Simulation summary

compound & space group & theory & remark & heat of formation [eV/atom] \\
\hline
Nb$_3$Mo$_2$WRu$_3$Ni$_3$ & P$\bar{1}$ & HSE06 hybrid DFT & - & -0.1 \\
CaAlAg$_4$ & F$\bar{4}$3m & DFT (PBEsol) & - & -0.1 \\
MgHgZnSe3 & Pmm2 & DFT-LDA & doubtful: it includes the strain energy of another functional's geometry & -0.7 \\
RbAg$_2$H$_2$F & I4/mmm & DFT-LDA & doubtful: it includes the strain energy of another functional's geometry & -0.5 \\
CsRbCdZnF$_6$ & F$\bar{4}$3m & PET-MAD-S 1.6 (machine-learned potential) & - & -2.8 \\
Hf$_4$IrAu & P4/mmm & WC & doubtful: it includes the strain energy of another functional's geometry & -0.6 \\
InGa$_3$PSb$_3$ & R3m & DFT (PBEsol) & - & -0.1 \\
Co$_3$PtNi$_2$ & P3m1 & RPA@PBEsol & doubtful: it includes the strain energy of another functional's geometry & 0.0 \\
HfZrTiN$_3$ & P$\bar{6}$m2 & optB86b-vdW & doubtful: it includes the strain energy of another functional's geometry & -1.9 \\
Ba$_4$SiGe & R$\bar{3}$m & LAK & doubtful: it includes the strain energy of another functional's geometry & -0.4 \\
MgPtGa$_3$ & I4mm & PET-OMAD-S (machine-learned potential) & - & -0.4 \\
NiAu2Zn & I-4m2 & HSE06 hybrid DFT & - & -0.1 \\
Cu$_8$Se$_3$O & F$\bar{4}$3m & r2SCAN meta-GGA & - & 0.0 \\
ZrSn$_3$S$_7$Se & P3m1 & r²SCAN+rVV10 & - & -0.9 \\
Cr$_2$Ni & Fmmm & r2SCAN meta-GGA & - & 0.2 \\
NbTi$_3$Sb$_2$P$_2$ & P3m1 & MS-B86bl & - & -0.8 \\